{"compound": "Cu2HgSnTe3S", "space_group": "Cm, No. 8", "method": "HSE06", "calculated VBM–CBM gap [eV]": 0.36}
{"compound": "La2Ni2Zn", "space_group": "Immm", "method": "r²SCAN", "calculated VBM–CBM gap [eV]": 0.00}
{"compound": "NiO2", "space_group": "Pnnm, No. 58", "method": "r²SCAN", "calculated VBM–CBM gap [eV]": 0.00}
{"compound": "Tl2CdSiS4", "space_group": "I-42m", "method": "r²SCAN", "calculated VBM–CBM gap [eV]": 1.40}
{"compound": "ordered BeSe0.25S0.75", "space_group": "Pmn2_1, No. 31", "method": "HSE06", "calculated VBM–CBM gap [eV]": 4.46}
{"compound": "K5AgP2", "space_group": "P6_3/mmc, No. 194", "method": "HSE06", "calculated VBM–CBM gap [eV]": 1.13}
{"compound": "LuAg4Sc3S8", "space_group": "Pm, No. 6", "method": "HSE06", "calculated VBM–CBM gap [eV]": 2.48}
{"compound": "GeSiSe3", "space_group": "C2/m, No. 12", "method": "DD-r2SCANH with spin-orbit coupling", "calculated VBM–CBM gap [eV]": 1.85}